hexagonal Sn₆Au₃Ba₂ (P6̄2m, No. 189) by r2SCAN → barium 5p occupation number per atom 6.0, DOS-weighted average of E − EF over occupied Ba 5p states -14.10 eV, gold 5d occupation number per atom 9.6, DOS-weighted average of E − EF over occupied Au 5d states -5.21 eV, tin 5s occupation number per atom 1.6, DOS-weighted average of E − EF over occupied Sn 5s states -7.32 eV
cubic Be₂₆ULa (F432, No. 209) by r2SCAN → uranium 5f occupation number per atom 2.8, DOS-weighted average of E − EF over occupied U 5f states -0.49 eV
monoclinic Ho₂CeK₂S₆ (C2/m, No. 12) by r²SCAN+rVV10 → sulfur 3p occupation number per atom 4.8, occupied S 3p band center relative to the valence band maximum -1.23 eV
orthorhombic BaH₄Se₃ (Pmc2₁, No. 26) by r²SCAN+rVV10 → barium 5p occupation number per atom 6.0, occupied Ba 5p band center relative to the valence band maximum -11.91 eV, hydrogen 1s occupation number per atom 0.7, occupied H 1s band center relative to the valence band maximum -4.51 eV, selenium 4p occupation number per atom 4.7, occupied Se 4p band center relative to the valence band maximum -1.82 eV